{"formula": "NiCo3Si8", "sg": "Pm-3m", "xc": "PBEsol", "transverse speed of sound in a polycrystal [km/s]": 3.937, "elastic Debye temperature [K]": 564.4}
{"formula": "ordered KLiTe0.5S0.5", "sg": "Imma", "xc": "LDA", "transverse speed of sound in a polycrystal [km/s]": 2.276, "elastic Debye temperature [K]": 261.3}
{"formula": "AgNi3Mg4Sb4", "sg": "P-43m", "xc": "PET-OMAD-S (machine-learned potential)", "transverse speed of sound in a polycrystal [km/s]": 2.529, "elastic Debye temperature [K]": 313.8}
{"formula": "ordered Cs0.5K0.5Br", "sg": "P4/mmm", "xc": "PET-OMAD-S (machine-learned potential)", "transverse speed of sound in a polycrystal [km/s]": 1.383, "elastic Debye temperature [K]": 132.2}
{"formula": "AlBPSb", "sg": "P3m1", "xc": "PBEsol", "transverse speed of sound in a polycrystal [km/s]": 3.781, "elastic Debye temperature [K]": 465.4}
{"formula": "zincblende GaP", "sg": "F-43m", "case": "biaxially strained by -3% in the (111) plane", "xc": "PBEsol", "transverse speed of sound in a polycrystal [km/s]": 3.532, "elastic Debye temperature [K]": 437.5, "observed": "unstrained GaP (F-43m): transverse speed of sound = 3.75 km/s; unstrained GaP (zincblende, F-43m): Debye temperature = 456 K"}
{"formula": "Ru2Ge3", "sg": "I4/mmm", "xc": "r2SCAN", "transverse speed of sound in a polycrystal [km/s]": 2.711, "elastic Debye temperature [K]": 370.3, "observed": "Ru2Ge3 (room-temperature modification, Pbcn): Debye temperature = 435 K (1.5 to 5 K, calorimetric, heat capacity)"}
{"formula": "ordered NaMg0.5Zn0.5As", "sg": "P-4m2", "xc": "PBEsol", "transverse speed of sound in a polycrystal [km/s]": 2.500, "elastic Debye temperature [K]": 298.9}